2×1-reconstructed Si(001), otherwise Cl-terminated, reaction SiH4(g) → SiH3* + H* (dissociative adsorption) at the two atoms of one dimer (bare Si and bare Si), 2.36 nm² cell; HSE06-D3(BJ)//r²SCAN+rVV10 with a ωB97M-V cluster correction (remark: not checked against measurements); E_ads before reaction (negative = bound): -0.62 eV; energy of the product relative to the separated reactants: -2.43 eV
α-cristobalite SiO2(101) surface with a single-silanol density of 4.9 nm⁻², reaction O-Ru(C5H5)* + H2 → O-RuH* + CpH (co-reactant's ligand exchange; following O-H* + RuCp2 → O-Ru(C5H5)* + CpH; the grafted Ru is bonded to one O and one OH of the surface), 1.63 nm² cell; RPBE//r²SCAN+rVV10 (remark: not checked against measurements); E_ads before reaction (negative = bound): -0.05 eV; ΔE_rxn from the separated reactants to the separated products: 2.47 eV; energy change from the separated reactants to the separated products, at the energetically preferred site found: 2.48 eV; E_rxn with the gaseous product still adsorbed, relative to the separated reactants: 0.19 eV; product desorption energy: 2.28 eV